Cr2 F7 in No. 74; r²SCAN+U; c_v at 298 K: 0.744 J g⁻¹ K⁻¹